DFT results

[LDA] W4N3 [I4/mmm]: electronic DOS in a window of about ±0.2 eV centered on the Fermi energy = 0.671 states/eV per atom
[GGA-PBE] cubic Cr4CuS8V [F-43m] (remark: not the ground state): magnetization M = 0.71 Bohr magnetons per atom
[GGA-PBE] tetragonal O8Ti3V [P-4m2], +1.5% uniaxial strain along [001]: unit-cell edge length a = 3.771 angstrom, lattice parameter c = 9.775 angstrom, volumetric mass density = 3.853 g cm⁻³, mean distance to the closest neighbouring atom = 1.935 angstrom, smallest first-neighbour distance of oxygen = 1.922 angstrom, longest O–X distance (X = first-shell neighbor) = 2.037 angstrom
[GGA-PBE] monoclinic GaN4Sc3 [Pm]: volumetric mass density = 4.133 g cm⁻³, mean distance to the closest neighbouring atom = 2.080 angstrom, unit-cell edge length a = 4.544 angstrom, unit-cell parameter b = 3.622 angstrom, lattice parameter c = 6.363 angstrom, β (conventional cell) = 90.02 °